{"formula": "In2AlN2As", "sg": "Imm2", "case": "(100) surface, 9.2 Å film", "xc": "SOGGA", "ionization potential [eV]": 5.04}
{"formula": "hexagonal platinum ditelluride (PtTe₂)", "sg": "P6₃mc", "case": "atomically thin sheet, 1 ML", "xc": "r2SCAN+D3(BJ)", "ionization potential [eV]": 4.88}
{"formula": "trigonal Pb₂CdSeTe₂", "sg": "P3m1", "case": "(11-20) face, 8.7-Å-thick slab", "xc": "r²SCAN", "ionization potential [eV]": 5.04}
{"formula": "rhombohedral hafnium(IV) sulfide (HfS₂)", "sg": "R-3m", "case": "atomically thin sheet, 4-layer stack", "xc": "rVV10", "ionization potential [eV]": 6.48}
{"formula": "rhombohedral scandium sesquiselenide (Sc₂Se₃)", "sg": "R-3m", "case": "atomically thin sheet, 2-layer stack", "xc": "r2SCAN+rVV10", "ionization potential [eV]": 6.67}
{"formula": "rubidium nickel antimonide Rb₂NiSb₂", "case": "(100) thin film, around 7 Å in thickness, indices relative to the ordered structure's axes, outermost Sb exchanged for As", "xc": "PBEsol", "ionization potential [eV]": 1.91}
{"formula": "monoclinic cadmium metastannate (CdSnO₃)", "sg": "P2₁/m", "case": "(010) face, 8.1-Å-thick slab", "xc": "SG4", "ionization potential [eV]": 5.59}
{"formula": "monoclinic magnesium nickel bromide Mg₂NiBr₆", "sg": "C2/m", "case": "atomically thin sheet, 2-layer stack", "xc": "rVV10", "ionization potential [eV]": 6.54}
{"formula": "tetragonal cadmium zinc oxide CdZn₃O₄", "sg": "I-42m", "case": "(100) face, 4.7-Å-thick slab", "xc": "r²SCAN", "ionization potential [eV]": 6.20}
{"formula": "monoclinic thallium indium fluoride TlInF₃", "sg": "C2/m", "case": "(110) face, 8.4-Å-thick slab", "xc": "HSE06", "ionization potential [eV]": 6.55}
{"formula": "orthorhombic indium gallium phosphide InGaP₂", "sg": "Pmc2₁", "case": "(010) face, 13.9-Å-thick slab", "xc": "r²SCAN", "ionization potential [eV]": 5.23}
{"formula": "orthorhombic HgZnSSe", "sg": "P222₁", "case": "(110) face, 12.2-Å-thick slab", "xc": "HLE17", "ionization potential [eV]": 7.13}
{"formula": "trigonal scandium indium tin fluoride ScInSnF₆", "sg": "P3", "case": "atomically thin sheet, 1 ML", "xc": "rVV10", "remark": "doubtful", "ionization potential [eV]": 7.82}
{"formula": "tetragonal magnesium indium selenide (MgIn₂Se₄)", "sg": "I-42m", "case": "(101) face, 20.7-Å-thick slab", "xc": "r²SCAN", "ionization potential [eV]": 6.17}
{"formula": "monoclinic MgCdSSe", "sg": "Pm", "case": "(010) face, 18.7-Å-thick slab", "xc": "PBEsol", "ionization potential [eV]": 6.07}
{"formula": "ScTlGeCl6", "case": "(11-20) film, about 10 Å thick (on the ordered crystal's own axes)", "xc": "N12-SX", "ionization potential [eV]": 7.10}
{"formula": "monoclinic Ag₂GeS₃", "sg": "P2₁/c", "case": "(010) face, 9.7-Å-thick slab", "xc": "TM", "ionization potential [eV]": 5.81}
{"formula": "WMoS2Te2", "sg": "Pm", "case": "sheet, 1 layer", "xc": "rVV10", "ionization potential [eV]": 5.09}
{"formula": "tetragonal rubidium potassium cadmium oxide RbKCdO₂", "sg": "I4mm", "case": "(110) face, 8.5-Å-thick slab", "xc": "WC", "ionization potential [eV]": 3.63}
{"formula": "cubic IrAsTe", "sg": "P2₁3", "case": "(001) face, 6.2-Å-thick slab", "xc": "mBEEF", "ionization potential [eV]": 5.23}
{"formula": "monoclinic strontium lanthanum silver selenide SrLaAgSe₃", "sg": "P2₁/m", "case": "(100) face, 22.9-Å-thick slab", "xc": "LDA", "ionization potential [eV]": 5.32}
{"formula": "trigonal Zn₄SSe₃", "sg": "P3m1", "case": "(11-20) face, 9.8-Å-thick slab", "xc": "r²SCAN", "ionization potential [eV]": 6.10}
{"formula": "monoclinic strontium calcium indium arsenide Sr₂CaIn₂As₄", "sg": "C2/m", "case": "(110) face, 8.1-Å-thick slab", "xc": "HSE06", "ionization potential [eV]": 4.43}
{"formula": "tetragonal Sr₂CuCrO₃S", "sg": "P4/nmm", "case": "(100) face, 3.9-Å-thick slab", "xc": "r2SCAN+rVV10", "ionization potential [eV]": 1.78}
{"formula": "LaCrOSe2", "sg": "C2/m", "case": "(010) surface, 7.7 Å film", "xc": "r2SCAN+rVV10", "ionization potential [eV]": 3.68}
{"formula": "trigonal tellurium (Te)", "sg": "P3₁21", "case": "(0001) face, 6.0-Å-thick slab", "experimental value": "Te (P3121): ionisation energy 4.9 eV (photoemission threshold)", "xc": "LDA", "ionization potential [eV]": 5.54}
{"formula": "monoclinic hafnium pentatelluride (HfTe₅)", "sg": "Cm", "case": "atomically thin sheet, 3-layer stack", "xc": "HSE06+D3", "remark": "doubtful", "ionization potential [eV]": 4.91}
{"formula": "rhombohedral lithium vanadium selenide LiVSe₂", "sg": "R3m", "case": "(11-20) face, 10.1-Å-thick slab", "xc": "PBEsol", "ionization potential [eV]": 4.75}
{"formula": "rhombohedral caesium tribromide (CsBr₃)", "sg": "R-3m", "case": "(11-20) face, 16.0-Å-thick slab", "xc": "HSE06", "ionization potential [eV]": 7.03}
{"formula": "SbGaSe₂Te", "case": "atomically thin sheet", "xc": "LDA", "remark": "doubtful", "ionization potential [eV]": 5.58}
{"formula": "hexagonal cadmium tin sulfide CdSnS₂", "sg": "P6₃mc", "case": "(11-20) face, 6.0-Å-thick slab", "xc": "PBEsol", "ionization potential [eV]": 5.14}
{"formula": "trigonal Cd₆S₂Se₃Te", "sg": "P31m", "case": "(10-10) face, 12.9-Å-thick slab", "xc": "r²SCAN", "ionization potential [eV]": 6.00}